Simulation summary

AMSET (on r²SCAN's bands) run on BiCdSe2Br (Pnma, orthorhombic) finished: mobility of electrons in the photodiode = 19.0 cm²/(V s), mobility of holes in the photodiode = 4.0 cm²/(V s)
AMSET (on r²SCAN's bands) run on Ba4PtO6 (R-3c, rhombohedral) finished: mobility of electrons in the photodiode = 2.9 cm²/(V s), mobility of holes in the photodiode = 1.9 cm²/(V s)
AMSET (on HSE06's bands) run on Ga6Se7 (P21/m, monoclinic) finished: mobility of electrons in the photodiode = 40.8 cm²/(V s), mobility of holes in the photodiode = 7.8 cm²/(V s)
AMSET (on r²SCAN's bands) run on BaY2Si2O7F2 (P-1, triclinic) finished: mobility of electrons in the photodiode = 8.0 cm²/(V s), mobility of holes in the photodiode = 0.5 cm²/(V s)
AMSET (on r²SCAN's bands) run on Ag2TeO3 (silver(I) tellurite) (P21/c, monoclinic) finished: mobility of electrons in the photodiode = 10.4 cm²/(V s), mobility of holes in the photodiode = 1.7 cm²/(V s)
AMSET (on HSE06's bands) run on MgHfN2 (I41/amd, tetragonal) finished: mobility of electrons in the photodiode = 467.9 cm²/(V s), mobility of holes in the photodiode = 210.5 cm²/(V s)
AMSET (on r²SCAN's bands) run on Ba3ZnO4 (R-3c, rhombohedral) finished: mobility of electrons in the photodiode = 9.7 cm²/(V s), mobility of holes in the photodiode = 3.9 cm²/(V s)
AMSET (on HSE06's bands) run on CdSbS2Cl (Pnma, orthorhombic) finished: mobility of electrons in the photodiode = 27.9 cm²/(V s), mobility of holes in the photodiode = 2.7 cm²/(V s)